Computed values

Formula; Space group; Method; Result
Sr2Pd4Sb3As; P-4m2, no. 115; r²SCAN; "interband part of Im ε(ω) at a photon energy of 0.5 eV 86; interband part of Im ε(ω) at a photon energy of 0.75 eV 51; interband part of Im ε(ω) at a photon energy of 1 eV 33; interband part of Im ε(ω) at a photon energy of 1.25 eV 25; interband part of Im ε(ω) at a photon energy of 1.5 eV 13; interband part of Im ε(ω) at a photon energy of 2 eV 7.5"
Sc6RuPt5; Cmmm, no. 65; r²SCAN; "CIE L* 74; color coordinate a* 5; CIE b* 21; chroma C* 21"
Ca2Au3Zn5; P-4m2, no. 115; r²SCAN; "Re ε_r at 633 nm wavelength -16; imaginary permittivity ε″ at 633 nm 16"
BiSeBr (bismuth selenide bromide); Pnma, no. 62; r2SCAN+rVV10 shifted to the HSE06 gap; "refractive index at 589 nm for light polarized along a 3.10; b-axis refractive index at 589 nm 3.41; index of refraction along c at a wavelength of 589 nm 3.36"
CaPt4Si2; P42/mnm; r²SCAN; "interband part of Im ε(ω) at a photon energy of 0.5 eV 69; interband part of Im ε(ω) at a photon energy of 0.75 eV 43; interband part of Im ε(ω) at a photon energy of 1 eV 23; interband part of Im ε(ω) at a photon energy of 1.25 eV 17; interband part of Im ε(ω) at a photon energy of 1.5 eV 16; interband part of Im ε(ω) at a photon energy of 2 eV 22"
C8H8N2Na2O14U; P-1; r2SCAN + SOC; "hole-band spin splitting 0.00 meV; linear-in-k valence-band spin-splitting parameter 0.00 eV Å; energy separation of the spin-split conduction bands 0.00 meV; coefficient α of the linear-in-k spin splitting in the conduction band 0.00 eV Å"
Y3Ir2In3; P-62m; r²SCAN; formation enthalpy -0.74 eV/atom
SrAl2Sn2; I4/mmm, no. 139; r²SCAN; "per-atom electron population of the occupied Al(3p) states 2.3; DOS-weighted average of E − E_F over occupied Al 3p states -3.49 eV; per-atom electron population of the occupied Sn(5s) states 1.5; DOS-weighted average of E − E_F over occupied Sn 5s states -7.26 eV; per-atom electron population of the occupied Sn(5p) states 2.9; DOS-weighted average of E − E_F over occupied Sn 5p states -3.01 eV"
CsSbBrF3; P-1; r2SCAN + SOC; E_g (r2SCAN+SOC) 4.22 eV
Ti12Al3Ge; Pmmm, no. 47; r²SCAN; "shortest Ti–Ti distance 2.52 angstrom; Ti–Ge nearest-neighbor distance 2.82 angstrom; Ti–Al nearest-neighbor distance 2.83 angstrom"
C12H11Br2NO2; P-1, no. 2; r2SCAN+rVV10; CBM effective mass 14.00 m_0
CaSc2In2; P4/mbm, no. 127; r²SCAN; "per-atom electron population of the occupied Sc(3d) states 1.9; DOS-weighted average of E − E_F over occupied Sc 3d states -1.38 eV; per-atom electron population of the occupied In(5s) states 1.3; DOS-weighted average of E − E_F over occupied In 5s states -5.84 eV; per-atom electron population of the occupied In(5p) states 2.8; DOS-weighted average of E − E_F over occupied In 5p states -2.10 eV"
Ba3ScIrO6; R-3c, no. 167; r²SCAN; energy separation between the two highest valence bands 0.02 eV
BiMgNi2O6; R3; r2SCAN+U; "μ_0M_s 0.33 T; spin polarization at the Fermi level 100 %"
CoAu2InO6; C2/c, no. 15; r2SCAN+U shifted to the HSE06 gap; "calculated E_onset − E_g 0.41 eV; direct absorption onset at α = 10 μm⁻¹ 3.66 eV; linear absorption coefficient (direct transitions, 589 nm) 0.00 per μm; ideal solar cell efficiency for a 0.5 μm thick absorber with direct absorption only 4.7 %"
Ag4Te3S8; R-3m; r²SCAN; "Ag–S nearest-neighbor distance 2.44 angstrom; Te–S nearest-neighbor distance 2.69 angstrom; shortest Ag–Ag distance 2.72 angstrom"
Zn2(O2)F4; C2/m, no. 12; r2SCAN+rVV10; "hole density-of-states effective mass 12 m_0; effective density of states at the valence band edge at 300 K 1.1e+21 per cm³; splitting between the top valence band and the next same-spin band 0.18 eV"
NaTl2GaBr4; P2/m, no. 10; r2SCAN + SOC; "hole-band spin splitting 0.00 meV; linear-in-k valence-band spin-splitting parameter 0.00 eV Å; energy separation of the spin-split conduction bands 0.00 meV; coefficient α of the linear-in-k spin splitting in the conduction band 0.00 eV Å"
Sr2MnZrSe5; Cmc2_1, no. 36; r2SCAN+rVV10; "Mn–Se nearest-neighbor distance 2.44 angstrom; Zr–Se nearest-neighbor distance 2.64 angstrom; Sr–Se nearest-neighbor distance 3.05 angstrom"
GaPaBr6; C2/m; HSE06; calculated VBM–CBM gap 2.36 eV
K2(HF)4(HF2)F; P21/c; r2SCAN shifted to the HSE06 gap; "b-axis refractive index at 589 nm 1.33; index of refraction along c at a wavelength of 589 nm 1.33; refractive index at 589 nm normal to the bc plane 1.35"
olivine-type Mg2SiS4; Pnma; r²SCAN; energy separation between the two highest valence bands 0.12 eV
CaY2Au2; P4/mbm, no. 127; r²SCAN; "CIE L* 83; color coordinate a* -5; CIE b* 9; chroma C* 10"
FeCu2Zn8; C2/m, no. 12; r²SCAN; largest local spin moment inside an integration sphere 2.50 μB